Relaxed structures from a DFT study of Ir(Me-amd)(CO)2 adsorbed on Ir(111) precovered with 23.0 B per nm²

They can include metastable forms and reference structures, such as a clean host or a free molecule. Learned potentials proposed many of the starting structures, and made any amorphous part.

A slab (B37C6H9Ir151N2O2), relaxed in rev-vdW-DF2 with the first 100 atoms held:
207
Lattice="13.643 0 0 -6.8215 11.8152 0 0 0 30" pbc="T T F"
Ir 1.364 0.788 6
Ir 4.093 0.788 6
Ir 6.821 0.788 6
Ir 9.55 0.788 6
Ir 12.279 0.788 6
Ir 0 3.151 6
Ir 2.729 3.151 6
Ir 5.457 3.151 6
Ir 8.186 3.151 6
Ir 10.914 3.151 6
Ir -1.364 5.514 6
Ir 1.364 5.514 6
Ir 4.093 5.514 6
Ir 6.822 5.514 6
Ir 9.55 5.514 6
Ir -2.729 7.877 6
Ir 0 7.877 6
Ir 2.729 7.877 6
Ir 5.457 7.877 6
Ir 8.186 7.877 6
Ir -4.093 10.24 6
Ir -1.364 10.24 6
Ir 1.364 10.24 6
Ir 4.093 10.24 6
Ir 6.822 10.24 6
Ir 0 0 8.228
Ir 2.729 0 8.228
Ir 5.457 0 8.228
Ir 8.186 0 8.228
Ir 10.914 0 8.228
Ir -1.364 2.363 8.228
Ir 1.364 2.363 8.228
Ir 4.093 2.363 8.228
Ir 6.822 2.363 8.228
Ir 9.55 2.363 8.228
Ir -2.729 4.726 8.228
Ir 0 4.726 8.228
Ir 2.729 4.726 8.228
Ir 5.457 4.726 8.228
Ir 8.186 4.726 8.228
Ir -4.093 7.089 8.228
Ir -1.364 7.089 8.228
Ir 1.364 7.089 8.228
Ir 4.093 7.089 8.228
Ir 6.821 7.089 8.228
Ir -5.457 9.452 8.228
Ir -2.729 9.452 8.228
Ir 0 9.452 8.228
Ir 2.729 9.452 8.228
Ir 5.457 9.452 8.228
Ir 0 1.575 10.456
Ir 2.729 1.575 10.456
Ir 5.457 1.575 10.456
Ir 8.186 1.575 10.456
Ir 10.914 1.575 10.456
Ir -1.364 3.938 10.456
Ir 1.364 3.938 10.456
Ir 4.093 3.938 10.456
Ir 6.822 3.938 10.456
Ir 9.55 3.938 10.456
Ir -2.729 6.301 10.456
Ir 0 6.301 10.456
Ir 2.729 6.301 10.456
Ir 5.457 6.301 10.456
Ir 8.186 6.301 10.456
Ir -4.093 8.665 10.456
Ir -1.364 8.665 10.456
Ir 1.364 8.665 10.456
Ir 4.093 8.665 10.456
Ir 6.821 8.665 10.456
Ir -5.457 11.027 10.456
Ir -2.729 11.027 10.456
Ir 0 11.027 10.456
Ir 2.729 11.027 10.456
Ir 5.457 11.027 10.456
Ir 1.364 0.788 12.684
Ir 4.093 0.788 12.684
Ir 6.821 0.788 12.684
Ir 9.55 0.788 12.684
Ir 12.279 0.788 12.684
Ir 0 3.151 12.684
Ir 2.729 3.151 12.684
Ir 5.457 3.151 12.684
Ir 8.186 3.151 12.684
Ir 10.914 3.151 12.684
Ir -1.364 5.514 12.684
Ir 1.364 5.514 12.684
Ir 4.093 5.514 12.684
Ir 6.822 5.514 12.684
Ir 9.55 5.514 12.684
Ir -2.729 7.877 12.684
Ir 0 7.877 12.684
Ir 2.729 7.877 12.684
Ir 5.457 7.877 12.684
Ir 8.186 7.877 12.684
Ir -4.093 10.24 12.684
Ir -1.364 10.24 12.684
Ir 1.364 10.24 12.684
Ir 4.093 10.24 12.684
Ir 6.822 10.24 12.684
Ir 0.015 0.006 14.861
Ir 2.741 0.011 14.89
Ir 8.18 0.001 14.95
Ir 10.91 0.006 14.889
Ir -1.358 2.356 14.876
Ir 4.093 2.358 14.891
Ir 6.829 2.357 14.891
Ir 9.554 2.357 14.932
Ir 0.002 4.718 14.874
Ir 2.731 4.71 14.913
Ir 5.459 4.729 14.877
Ir 8.185 4.739 14.919
Ir 10.876 4.71 14.868
Ir -1.361 7.088 14.909
Ir 1.355 7.073 14.896
Ir 4.073 7.103 14.894
Ir 6.834 7.093 14.871
Ir 9.532 7.085 14.873
Ir 8.175 9.43 14.87
Ir -2.718 9.464 14.92
Ir -0.007 9.451 14.943
Ir 2.723 9.468 14.9
Ir 5.446 9.455 14.919
Ir -1.358 11.806 14.881
Ir 1.381 2.367 14.977
Ir 5.49 1.602 17.043
Ir -1.396 3.933 17.023
Ir -2.698 6.245 17.042
Ir 5.437 6.364 17.033
Ir 1.385 8.62 17.102
Ir -4.11 8.744 17.102
Ir -5.474 11.034 17.054
Ir 5.476 11.145 17.085
Ir 10.972 1.576 17.235
Ir 4.063 3.918 17.248
Ir 6.834 3.937 17.213
Ir -0.018 6.284 17.208
Ir 2.73 6.296 17.242
Ir 2.8 11.034 17.217
Ir 0.007 1.581 17.313
Ir 9.539 3.951 17.332
Ir 8.206 6.343 17.316
Ir 6.798 8.731 17.277
Ir -2.745 11.032 17.274
Ir 2.76 1.573 17.363
Ir 8.248 1.556 17.361
Ir 1.364 3.954 17.377
Ir -1.438 8.582 17.351
Ir 4.041 8.666 17.352
Ir -0.004 10.952 17.384
B 5.401 4.807 18.5
B -3.893 7.161 18.455
B 5.491 0.152 18.576
B 1.317 0.683 18.641
B -0.193 3.113 18.644
B 6.761 7.157 18.593
B 0.081 9.159 18.601
B 5.415 9.912 18.731
B 1.365 11.663 18.705
B 7.033 10.217 18.833
B 7.104 2.544 18.906
B 10.816 3.054 18.878
B 4.009 7.063 18.939
B 3.865 2.616 19.042
B -2.22 7.114 18.991
B -3.016 8.628 19.021
B -3.794 10.067 18.991
B 3.776 10.058 19.043
B 2.953 0.071 19.137
B 9.961 1.376 19.135
B 8.952 2.789 19.083
B 7.979 4.162 19.073
B 0.103 4.794 19.057
B 7.035 5.502 19.133
B 5.615 1.825 19.236
B 2.885 3.902 19.171
B 1.887 5.208 19.202
B 2.208 6.933 19.209
B -1.475 4.087 19.287
B 5.473 6.283 19.302
B 2.966 8.452 19.307
B -1.151 5.896 19.397
B 0.532 6.431 19.412
B -5.257 10.963 19.353
B 4.251 0.99 19.536
B 2.764 11.554 19.55
B 1.034 8.216 19.662
H -0.409 10.259 20.929
Ir 2.996 9.929 21.139
N 1.054 8.776 21.156
H -1.067 8.673 21.401
C 4.753 10.509 21.373
C -0.236 9.378 21.561
O 5.779 10.901 21.719
H 4.472 6.769 22.124
C 1.592 7.807 22.059
H 1.208 5.712 22.236
N 2.844 8.053 22.232
H -0.247 6.729 22.293
C 2.356 11.195 22.423
C 0.801 6.668 22.607
H -0.193 9.688 22.616
C 3.798 7.188 22.89
O 8.751 0.218 23.086
H 3.31 6.364 23.43
H 4.403 7.78 23.59
H 0.85 6.652 23.707

A slab (B37C6H9Ir151N2O2), relaxed in rev-vdW-DF2 with the first 100 atoms held:
207
Lattice="13.643 0 0 -6.8215 11.8152 0 0 0 30" pbc="T T F"
Ir 1.364 0.788 6
Ir 4.093 0.788 6
Ir 6.821 0.788 6
Ir 9.55 0.788 6
Ir 12.279 0.788 6
Ir 0 3.151 6
Ir 2.729 3.151 6
Ir 5.457 3.151 6
Ir 8.186 3.151 6
Ir 10.914 3.151 6
Ir -1.364 5.514 6
Ir 1.364 5.514 6
Ir 4.093 5.514 6
Ir 6.822 5.514 6
Ir 9.55 5.514 6
Ir -2.729 7.877 6
Ir 0 7.877 6
Ir 2.729 7.877 6
Ir 5.457 7.877 6
Ir 8.186 7.877 6
Ir -4.093 10.24 6
Ir -1.364 10.24 6
Ir 1.364 10.24 6
Ir 4.093 10.24 6
Ir 6.822 10.24 6
Ir 0 0 8.228
Ir 2.729 0 8.228
Ir 5.457 0 8.228
Ir 8.186 0 8.228
Ir 10.914 0 8.228
Ir -1.364 2.363 8.228
Ir 1.364 2.363 8.228
Ir 4.093 2.363 8.228
Ir 6.822 2.363 8.228
Ir 9.55 2.363 8.228
Ir -2.729 4.726 8.228
Ir 0 4.726 8.228
Ir 2.729 4.726 8.228
Ir 5.457 4.726 8.228
Ir 8.186 4.726 8.228
Ir -4.093 7.089 8.228
Ir -1.364 7.089 8.228
Ir 1.364 7.089 8.228
Ir 4.093 7.089 8.228
Ir 6.821 7.089 8.228
Ir -5.457 9.452 8.228
Ir -2.729 9.452 8.228
Ir 0 9.452 8.228
Ir 2.729 9.452 8.228
Ir 5.457 9.452 8.228
Ir 0 1.575 10.456
Ir 2.729 1.575 10.456
Ir 5.457 1.575 10.456
Ir 8.186 1.575 10.456
Ir 10.914 1.575 10.456
Ir -1.364 3.938 10.456
Ir 1.364 3.938 10.456
Ir 4.093 3.938 10.456
Ir 6.822 3.938 10.456
Ir 9.55 3.938 10.456
Ir -2.729 6.301 10.456
Ir 0 6.301 10.456
Ir 2.729 6.301 10.456
Ir 5.457 6.301 10.456
Ir 8.186 6.301 10.456
Ir -4.093 8.665 10.456
Ir -1.364 8.665 10.456
Ir 1.364 8.665 10.456
Ir 4.093 8.665 10.456
Ir 6.821 8.665 10.456
Ir -5.457 11.027 10.456
Ir -2.729 11.027 10.456
Ir 0 11.027 10.456
Ir 2.729 11.027 10.456
Ir 5.457 11.027 10.456
Ir 1.364 0.788 12.684
Ir 4.093 0.788 12.684
Ir 6.821 0.788 12.684
Ir 9.55 0.788 12.684
Ir 12.279 0.788 12.684
Ir 0 3.151 12.684
Ir 2.729 3.151 12.684
Ir 5.457 3.151 12.684
Ir 8.186 3.151 12.684
Ir 10.914 3.151 12.684
Ir -1.364 5.514 12.684
Ir 1.364 5.514 12.684
Ir 4.093 5.514 12.684
Ir 6.822 5.514 12.684
Ir 9.55 5.514 12.684
Ir -2.729 7.877 12.684
Ir 0 7.877 12.684
Ir 2.729 7.877 12.684
Ir 5.457 7.877 12.684
Ir 8.186 7.877 12.684
Ir -4.093 10.24 12.684
Ir -1.364 10.24 12.684
Ir 1.364 10.24 12.684
Ir 4.093 10.24 12.684
Ir 6.822 10.24 12.684
Ir 0.009 0.007 14.868
Ir 2.738 0.013 14.885
Ir 10.913 0.006 14.886
Ir 12.265 2.339 14.907
Ir 4.089 2.368 14.892
Ir 6.827 2.362 14.88
Ir 9.546 2.364 14.945
Ir 0.009 4.726 14.872
Ir 2.736 4.71 14.926
Ir 5.451 4.731 14.891
Ir 8.183 4.741 14.929
Ir 10.876 4.715 14.869
Ir -1.359 7.089 14.906
Ir 1.363 7.077 14.901
Ir 4.079 7.099 14.9
Ir 6.836 7.097 14.875
Ir 9.534 7.086 14.876
Ir 2.718 9.435 14.891
Ir 8.181 9.433 14.873
Ir -2.714 9.458 14.913
Ir 5.452 9.461 14.918
Ir -1.35 11.793 14.879
Ir 1.357 11.812 14.91
Ir 1.37 2.374 14.969
Ir -0.013 9.45 14.95
Ir 5.466 1.575 16.999
Ir -1.434 3.917 17.025
Ir -2.693 6.266 17.045
Ir 5.445 6.383 17.048
Ir 1.362 8.627 17.117
Ir -4.09 8.744 17.102
Ir -5.477 11.033 17.059
Ir 2.762 11.015 17.061
Ir 5.481 11.1 17.102
Ir 6.802 3.979 17.196
Ir -0.02 6.279 17.189
Ir 2.758 6.307 17.212
Ir -2.742 11.042 17.239
Ir 0.007 1.588 17.342
Ir 2.75 1.553 17.304
Ir 8.189 1.616 17.283
Ir 8.224 6.354 17.341
Ir 6.815 8.747 17.298
Ir 4.054 3.869 17.386
Ir 1.382 3.964 17.359
Ir 9.527 3.953 17.403
Ir -1.4 8.61 17.398
Ir 4.073 8.71 17.372
Ir 10.958 1.519 17.472
Ir -0.005 10.986 17.5
B 5.387 4.851 18.549
B -3.856 7.182 18.481
B 5.351 0.179 18.637
B 1.373 0.703 18.632
B -0.174 3.176 18.624
B 6.786 7.19 18.615
B 1.569 11.792 18.574
B 11.027 3.27 18.746
B 0.106 9.278 18.723
B 5.43 9.903 18.837
B 6.981 2.611 18.855
B 7.06 10.281 18.864
B 0.168 4.886 19.009
B -2.172 7.148 18.991
B 4.044 7.144 18.952
B -2.988 8.663 19.016
B -3.751 10.113 18.989
B 3.131 0.182 19.101
B 5.516 1.861 19.102
B 3.698 2.376 19.126
B 7.949 4.181 19.062
B 3.243 11.527 19.108
B 9.545 1.301 19.187
B 8.782 2.744 19.16
B 2.841 3.872 19.175
B 1.924 5.247 19.18
B 7.028 5.536 19.151
B 2.32 6.936 19.249
B -1.363 4.21 19.332
B 5.489 6.34 19.315
B -5.167 11.024 19.345
B -1.056 5.989 19.438
B 0.623 6.489 19.433
B 1.186 8.209 19.358
B 2.919 8.526 19.375
B 3.837 9.956 19.383
B 4.404 0.981 20.036
C 0.936 2.341 21.115
Ir 2.707 2.936 21.216
O -0.093 1.859 21.329
H -1.801 10.633 21.287
H -0.186 11.377 21.396
N 4.96 0.899 21.453
H 4.645 5.251 21.746
N 4.732 3.167 21.771
C -1.224 11.433 21.771
C 5.396 2.05 22.025
H 6.277 4.611 22.01
H 7.519 1.929 22.189
C 5.214 4.461 22.251
C 6.643 2.031 22.854
H -1.23 11.245 22.854
C 2.421 2.991 23.077
H 5.068 4.577 23.339
H 6.761 2.941 23.449
H 6.651 1.168 23.531
O 2.293 3.084 24.221

A slab (B37C6H9Ir151N2O2), relaxed in rev-vdW-DF2 with the first 100 atoms held:
207
Lattice="13.643 0 0 -6.8215 11.8152 0 0 0 30" pbc="T T F"
Ir 1.364 0.788 6
Ir 4.093 0.788 6
Ir 6.821 0.788 6
Ir 9.55 0.788 6
Ir 12.279 0.788 6
Ir 0 3.151 6
Ir 2.729 3.151 6
Ir 5.457 3.151 6
Ir 8.186 3.151 6
Ir 10.914 3.151 6
Ir -1.364 5.514 6
Ir 1.364 5.514 6
Ir 4.093 5.514 6
Ir 6.822 5.514 6
Ir 9.55 5.514 6
Ir -2.729 7.877 6
Ir 0 7.877 6
Ir 2.729 7.877 6
Ir 5.457 7.877 6
Ir 8.186 7.877 6
Ir -4.093 10.24 6
Ir -1.364 10.24 6
Ir 1.364 10.24 6
Ir 4.093 10.24 6
Ir 6.822 10.24 6
Ir 0 0 8.228
Ir 2.729 0 8.228
Ir 5.457 0 8.228
Ir 8.186 0 8.228
Ir 10.914 0 8.228
Ir -1.364 2.363 8.228
Ir 1.364 2.363 8.228
Ir 4.093 2.363 8.228
Ir 6.822 2.363 8.228
Ir 9.55 2.363 8.228
Ir -2.729 4.726 8.228
Ir 0 4.726 8.228
Ir 2.729 4.726 8.228
Ir 5.457 4.726 8.228
Ir 8.186 4.726 8.228
Ir -4.093 7.089 8.228
Ir -1.364 7.089 8.228
Ir 1.364 7.089 8.228
Ir 4.093 7.089 8.228
Ir 6.821 7.089 8.228
Ir -5.457 9.452 8.228
Ir -2.729 9.452 8.228
Ir 0 9.452 8.228
Ir 2.729 9.452 8.228
Ir 5.457 9.452 8.228
Ir 0 1.575 10.456
Ir 2.729 1.575 10.456
Ir 5.457 1.575 10.456
Ir 8.186 1.575 10.456
Ir 10.914 1.575 10.456
Ir -1.364 3.938 10.456
Ir 1.364 3.938 10.456
Ir 4.093 3.938 10.456
Ir 6.822 3.938 10.456
Ir 9.55 3.938 10.456
Ir -2.729 6.301 10.456
Ir 0 6.301 10.456
Ir 2.729 6.301 10.456
Ir 5.457 6.301 10.456
Ir 8.186 6.301 10.456
Ir -4.093 8.665 10.456
Ir -1.364 8.665 10.456
Ir 1.364 8.665 10.456
Ir 4.093 8.665 10.456
Ir 6.821 8.665 10.456
Ir -5.457 11.027 10.456
Ir -2.729 11.027 10.456
Ir 0 11.027 10.456
Ir 2.729 11.027 10.456
Ir 5.457 11.027 10.456
Ir 1.364 0.788 12.684
Ir 4.093 0.788 12.684
Ir 6.821 0.788 12.684
Ir 9.55 0.788 12.684
Ir 12.279 0.788 12.684
Ir 0 3.151 12.684
Ir 2.729 3.151 12.684
Ir 5.457 3.151 12.684
Ir 8.186 3.151 12.684
Ir 10.914 3.151 12.684
Ir -1.364 5.514 12.684
Ir 1.364 5.514 12.684
Ir 4.093 5.514 12.684
Ir 6.822 5.514 12.684
Ir 9.55 5.514 12.684
Ir -2.729 7.877 12.684
Ir 0 7.877 12.684
Ir 2.729 7.877 12.684
Ir 5.457 7.877 12.684
Ir 8.186 7.877 12.684
Ir -4.093 10.24 12.684
Ir -1.364 10.24 12.684
Ir 1.364 10.24 12.684
Ir 4.093 10.24 12.684
Ir 6.822 10.24 12.684
Ir 0.007 0.005 14.867
Ir 2.74 0.012 14.885
Ir 10.913 0.005 14.885
Ir 12.264 2.339 14.907
Ir 4.098 2.362 14.891
Ir 6.825 2.357 14.893
Ir 9.547 2.363 14.947
Ir 0.007 4.727 14.872
Ir 2.734 4.714 14.912
Ir 5.461 4.735 14.873
Ir 8.186 4.742 14.93
Ir 10.879 4.711 14.872
Ir -1.36 7.09 14.907
Ir 1.362 7.077 14.9
Ir 4.079 7.103 14.896
Ir 6.839 7.097 14.874
Ir 9.535 7.085 14.874
Ir 2.717 9.434 14.89
Ir 8.183 9.432 14.873
Ir -2.715 9.46 14.917
Ir 5.452 9.46 14.916
Ir -1.35 11.8 14.894
Ir 1.356 11.813 14.909
Ir 1.367 2.374 14.959
Ir -0.015 9.452 14.953
Ir -1.427 3.911 17.035
Ir -2.695 6.26 17.043
Ir 5.445 6.384 17.038
Ir 5.459 1.585 17.06
Ir 1.358 8.624 17.116
Ir -4.091 8.74 17.104
Ir -5.477 11.03 17.056
Ir 2.764 11.011 17.058
Ir 5.479 11.091 17.1
Ir 4.055 3.913 17.247
Ir 6.805 3.973 17.2
Ir -0.023 6.274 17.197
Ir 2.748 6.306 17.209
Ir -0.001 1.581 17.336
Ir 2.739 1.571 17.269
Ir 8.189 1.611 17.288
Ir 1.371 3.958 17.336
Ir 8.222 6.35 17.34
Ir 6.814 8.74 17.302
Ir -2.741 11.044 17.262
Ir 9.527 3.949 17.407
Ir -1.403 8.605 17.405
Ir 4.069 8.704 17.374
Ir 10.957 1.515 17.464
Ir -0.003 10.978 17.518
B 5.362 4.836 18.511
B -3.855 7.17 18.482
B 1.36 0.714 18.625
B -0.161 3.144 18.648
B 6.774 7.173 18.613
B 1.579 11.788 18.573
B 5.378 0.16 18.665
B 11.029 3.265 18.747
B 0.108 9.259 18.727
B 5.421 9.886 18.834
B 6.976 2.598 18.859
B 7.041 10.289 18.852
B 3.761 2.452 19.03
B 0.189 4.852 19.005
B -2.162 7.13 18.983
B 4.046 7.133 18.952
B -2.997 8.652 19.013
B -3.762 10.107 18.989
B 3.07 0.195 19.068
B 2.92 3.852 19.148
B 7.945 4.169 19.069
B 7.017 5.517 19.145
B 3.249 11.521 19.106
B 9.557 1.298 19.18
B 5.534 1.831 19.214
B 8.787 2.739 19.164
B 1.968 5.196 19.175
B 2.329 6.914 19.244
B -1.346 4.185 19.349
B 5.476 6.309 19.312
B -5.185 11.02 19.333
B -1.034 5.967 19.439
B 0.648 6.452 19.436
B 1.193 8.185 19.35
B 2.92 8.511 19.378
B 3.832 9.946 19.389
B 4.319 0.998 19.954
H 7.678 0.541 21.314
H -1.395 8.216 21.394
H 1.05 10.593 21.354
H -4.856 10.088 21.903
C 0.618 11.451 21.892
H -3.771 8.691 21.979
N -0.816 11.333 22.013
Ir 4.38 0.784 22.099
C -1.544 10.216 22.122
N -2.838 10.572 22.121
C 2.656 1.542 22.211
C 5.194 2.477 22.246
C -1.035 8.825 22.24
H 0.06 8.797 22.241
O 1.586 1.961 22.26
O 5.723 3.491 22.373
C -3.953 9.695 22.392
H 1.109 11.542 22.878
H -1.41 8.361 23.166
H -4.155 9.605 23.475

A slab (B37C6H9Ir151N2O2), relaxed in rev-vdW-DF2 with the first 100 atoms held:
207
Lattice="13.643 0 0 -6.8215 11.8152 0 0 0 30" pbc="T T F"
Ir 1.364 0.788 6
Ir 4.093 0.788 6
Ir 6.821 0.788 6
Ir 9.55 0.788 6
Ir 12.279 0.788 6
Ir 0 3.151 6
Ir 2.729 3.151 6
Ir 5.457 3.151 6
Ir 8.186 3.151 6
Ir 10.914 3.151 6
Ir -1.364 5.514 6
Ir 1.364 5.514 6
Ir 4.093 5.514 6
Ir 6.822 5.514 6
Ir 9.55 5.514 6
Ir -2.729 7.877 6
Ir 0 7.877 6
Ir 2.729 7.877 6
Ir 5.457 7.877 6
Ir 8.186 7.877 6
Ir -4.093 10.24 6
Ir -1.364 10.24 6
Ir 1.364 10.24 6
Ir 4.093 10.24 6
Ir 6.822 10.24 6
Ir 0 0 8.228
Ir 2.729 0 8.228
Ir 5.457 0 8.228
Ir 8.186 0 8.228
Ir 10.914 0 8.228
Ir -1.364 2.363 8.228
Ir 1.364 2.363 8.228
Ir 4.093 2.363 8.228
Ir 6.822 2.363 8.228
Ir 9.55 2.363 8.228
Ir -2.729 4.726 8.228
Ir 0 4.726 8.228
Ir 2.729 4.726 8.228
Ir 5.457 4.726 8.228
Ir 8.186 4.726 8.228
Ir -4.093 7.089 8.228
Ir -1.364 7.089 8.228
Ir 1.364 7.089 8.228
Ir 4.093 7.089 8.228
Ir 6.821 7.089 8.228
Ir -5.457 9.452 8.228
Ir -2.729 9.452 8.228
Ir 0 9.452 8.228
Ir 2.729 9.452 8.228
Ir 5.457 9.452 8.228
Ir 0 1.575 10.456
Ir 2.729 1.575 10.456
Ir 5.457 1.575 10.456
Ir 8.186 1.575 10.456
Ir 10.914 1.575 10.456
Ir -1.364 3.938 10.456
Ir 1.364 3.938 10.456
Ir 4.093 3.938 10.456
Ir 6.822 3.938 10.456
Ir 9.55 3.938 10.456
Ir -2.729 6.301 10.456
Ir 0 6.301 10.456
Ir 2.729 6.301 10.456
Ir 5.457 6.301 10.456
Ir 8.186 6.301 10.456
Ir -4.093 8.665 10.456
Ir -1.364 8.665 10.456
Ir 1.364 8.665 10.456
Ir 4.093 8.665 10.456
Ir 6.821 8.665 10.456
Ir -5.457 11.027 10.456
Ir -2.729 11.027 10.456
Ir 0 11.027 10.456
Ir 2.729 11.027 10.456
Ir 5.457 11.027 10.456
Ir 1.364 0.788 12.684
Ir 4.093 0.788 12.684
Ir 6.821 0.788 12.684
Ir 9.55 0.788 12.684
Ir 12.279 0.788 12.684
Ir 0 3.151 12.684
Ir 2.729 3.151 12.684
Ir 5.457 3.151 12.684
Ir 8.186 3.151 12.684
Ir 10.914 3.151 12.684
Ir -1.364 5.514 12.684
Ir 1.364 5.514 12.684
Ir 4.093 5.514 12.684
Ir 6.822 5.514 12.684
Ir 9.55 5.514 12.684
Ir -2.729 7.877 12.684
Ir 0 7.877 12.684
Ir 2.729 7.877 12.684
Ir 5.457 7.877 12.684
Ir 8.186 7.877 12.684
Ir -4.093 10.24 12.684
Ir -1.364 10.24 12.684
Ir 1.364 10.24 12.684
Ir 4.093 10.24 12.684
Ir 6.822 10.24 12.684
Ir 0.007 0.003 14.868
Ir 2.742 0.013 14.873
Ir 10.912 0.005 14.888
Ir 12.264 2.34 14.907
Ir 1.363 2.377 14.949
Ir 4.101 2.365 14.892
Ir 6.824 2.356 14.896
Ir 9.545 2.362 14.95
Ir 0.008 4.728 14.872
Ir 2.736 4.714 14.917
Ir 5.46 4.734 14.879
Ir 8.184 4.74 14.932
Ir 10.878 4.711 14.872
Ir -1.359 7.089 14.908
Ir 1.363 7.079 14.903
Ir 4.08 7.102 14.898
Ir 6.836 7.097 14.877
Ir 9.534 7.082 14.871
Ir 2.718 9.435 14.894
Ir 8.181 9.43 14.866
Ir -2.715 9.454 14.904
Ir 5.451 9.46 14.922
Ir -1.345 11.8 14.892
Ir 1.357 11.812 14.912
Ir -0.014 9.451 14.954
Ir -1.429 3.914 17.034
Ir -2.697 6.263 17.043
Ir 5.446 6.386 17.046
Ir -5.487 11.026 17.046
Ir 5.454 1.582 17.065
Ir 1.359 8.631 17.123
Ir -4.095 8.734 17.09
Ir 2.762 11.011 17.065
Ir 5.483 11.097 17.111
Ir 2.728 1.572 17.231
Ir 6.801 3.971 17.204
Ir -0.023 6.277 17.2
Ir 2.749 6.309 17.212
Ir -2.748 11.036 17.212
Ir -0.003 1.587 17.336
Ir 8.182 1.609 17.295
Ir 4.05 3.906 17.273
Ir 1.371 3.962 17.337
Ir 8.219 6.351 17.346
Ir 6.817 8.75 17.322
Ir 9.525 3.949 17.41
Ir -1.402 8.609 17.404
Ir 4.076 8.707 17.377
Ir 10.952 1.519 17.473
Ir -0.017 10.984 17.537
B 5.361 4.836 18.523
B -3.856 7.175 18.481
B 1.352 0.693 18.61
B -0.164 3.156 18.644
B 6.773 7.179 18.624
B 1.576 11.784 18.584
B 5.312 0.16 18.669
B 11.032 3.274 18.749
B 0.111 9.261 18.732
B 7.105 10.372 18.846
B 6.981 2.609 18.874
B 5.483 9.91 18.869
B -3.798 10.117 18.944
B 3.125 0.226 18.951
B 0.189 4.864 19.01
B -2.162 7.144 18.982
B 4.051 7.134 18.952
B -3.005 8.669 18.99
B 3.689 2.404 19.05
B 7.951 4.175 19.066
B 7.019 5.52 19.146
B 3.254 11.519 19.109
B 9.548 1.294 19.191
B 5.537 1.846 19.203
B 8.787 2.739 19.166
B 2.89 3.836 19.156
B 1.966 5.201 19.183
B 2.335 6.921 19.247
B -1.346 4.198 19.347
B 5.479 6.309 19.321
B -1.032 5.984 19.44
B 0.653 6.464 19.44
B 1.207 8.2 19.36
B 2.941 8.521 19.374
B 3.878 9.954 19.39
B -5.121 11.104 19.526
B 4.315 0.998 19.959
H -0.199 10.296 21.186
H 6.811 0.231 21.44
N 4.173 0.743 21.494
H -3.384 8.411 21.741
C -0.508 11.145 21.822
C -1.982 11.306 21.799
C 1.031 1.231 21.854
O 0.334 2.148 21.89
Ir -4.598 11.604 21.852
H -1.639 8.711 21.966
N -2.897 10.418 22.006
H 5.663 2.131 22.145
H 3.996 2.755 22.056
C 4.607 1.887 22.337
C -2.646 9.015 22.284
C -5.965 10.455 22.353
O 6.867 9.705 22.684
H -0.152 10.943 22.845
H 4.452 1.651 23.399
H -2.765 8.838 23.364
